First-principles data

compound & symmetry & theory & result \\
\hline
Mg2Pd8Sb & C2/m & r²SCAN & average Bader volume of Mg 5.5 Å³; average Bader volume of Pd 18.1 Å³; average Bader volume of Sb 16.9 Å³ \\
Re3Te4Cl & P-1 & r²SCAN+rVV10 & average Bader volume of Re 15.6 Å³; average Bader volume of Te 32.0 Å³; average Bader volume of Cl 28.3 Å³ \\
TlNaIBr & R3m & r²SCAN+rVV10 & average Bader volume of Na 9.9 Å³; average Bader volume of Tl 33.5 Å³; average Bader volume of I 49.2 Å³; average Bader volume of Br 42.0 Å³ \\
Cu$_{2}$Pt$_{8}$Fe & C2/m & r²SCAN & average Bader volume of Fe 9.4 Å³; average Bader volume of Pt 16.1 Å³; average Bader volume of Cu 10.3 Å³ \\
C$_{19}$H$_{12}$F$_{6}$O & Pc & r²SCAN+rVV10 & average Bader volume of C 9.8 Å³; average Bader volume of H 6.3 Å³; average Bader volume of O 18.0 Å³; average Bader volume of F 14.8 Å³ \\
CrVP$_{4}$ & Cm & r²SCAN & average Bader volume of V 8.6 Å³; average Bader volume of Cr 8.9 Å³; average Bader volume of P 15.3 Å³ \\
C$_{4}$H$_{18}$B$_{2}$P$_{2}$ & P2$_{1}$/c & r²SCAN+rVV10 & average Bader volume of C 12.9 Å³; average Bader volume of H 8.4 Å³; average Bader volume of B 4.0 Å³; average Bader volume of P 12.8 Å³ \\
Al$_{2}$CuCa & Cmcm & r²SCAN & average Bader volume of Ca 14.4 Å³; average Bader volume of Cu 27.0 Å³; average Bader volume of Al 17.7 Å³ \\
Ag2HgSeBr2 & Cmc21 & r²SCAN+rVV10 & average Bader volume of Ag 22.0 Å³; average Bader volume of Hg 24.3 Å³; average Bader volume of Se 28.3 Å³; average Bader volume of Br 31.2 Å³ \\
Nb$_{3}$SbP$_{6}$O$_{24}$ & R3 & r²SCAN & average Bader volume of Nb 8.9 Å³; average Bader volume of Sb 15.7 Å³; average Bader volume of P 2.8 Å³; average Bader volume of O 16.6 Å³ \\
Sc3Hf3MnSb2 & P-62m & r²SCAN & average Bader volume of Sc 12.9 Å³; average Bader volume of Hf 20.7 Å³; average Bader volume of Mn 25.8 Å³; average Bader volume of Sb 35.8 Å³ \\
Cu3SnSeS3 & Cm & r²SCAN & average Bader volume of Cu 13.8 Å³; average Bader volume of Sn 19.3 Å³; average Bader volume of Se 27.3 Å³; average Bader volume of S 23.9 Å³ \\
La7AsBr12 & R-3, #148 & r²SCAN+rVV10 & average Bader volume of La 24.1 Å³; average Bader volume of As 33.5 Å³; average Bader volume of Br 40.0 Å³ \\
MgCr$_{3}$O$_{13}$P$_{3}$ & P2$_{1}$/m & r²SCAN+U & average Bader volume of Mg 5.9 Å³; average Bader volume of Cr 8.1 Å³; average Bader volume of P 2.8 Å³; average Bader volume of O 14.6 Å³ \\
NaPd3O4 & Pm-3n & r²SCAN & average Bader volume of Na 7.2 Å³; average Bader volume of Pd 14.0 Å³; average Bader volume of O 10.5 Å³ \\
AlZn$_{2}$Au$_{6}$ & C2/m & r²SCAN & average Bader volume of Au 19.6 Å³; average Bader volume of Zn 11.7 Å³; average Bader volume of Al 6.8 Å³ \\
orthorhombic germanium monoselenide & - & r²SCAN+rVV10 & average Bader volume of Ge 19.9 Å³; average Bader volume of Se 27.4 Å³ \\
BaAuH2 & P21/c & r²SCAN & average Bader volume of Ba 26.1 Å³; average Bader volume of Au 29.1 Å³; average Bader volume of H 9.5 Å³ \\
Al$_{4}$GaY & Immm & r²SCAN & average Bader volume of Y 15.6 Å³; average Bader volume of Ga 20.3 Å³; average Bader volume of Al 19.4 Å³ \\
AgInS$_{2}$O$_{8}$ & R$\bar{3}$ & r²SCAN & average Bader volume of Ag 19.4 Å³; average Bader volume of In 11.2 Å³; average Bader volume of S 3.4 Å³; average Bader volume of O 13.8 Å³ \\
CaNi2AsN & Cmcm & r²SCAN & average Bader volume of Ca 11.9 Å³; average Bader volume of Ni 12.1 Å³; average Bader volume of As 19.1 Å³; average Bader volume of N 13.3 Å³ \\
Sn$_{2}$Ni$_{2}$Th & P4/nmm & r²SCAN & average Bader volume of Th 23.5 Å³; average Bader volume of Ni 15.9 Å³; average Bader volume of Sn 21.5 Å³ \\
BiBa$_{3}$Sb$_{2}$O$_{9}$ & P$\bar{3}$m1 & r²SCAN & average Bader volume of Ba 23.5 Å³; average Bader volume of Bi 16.0 Å³; average Bader volume of Sb 10.3 Å³; average Bader volume of O 14.1 Å³ \\
Ir$_{6}$NiFe & P4/mmm & r²SCAN & average Bader volume of Fe 8.9 Å³; average Bader volume of Ni 9.4 Å³; average Bader volume of Ir 15.1 Å³ \\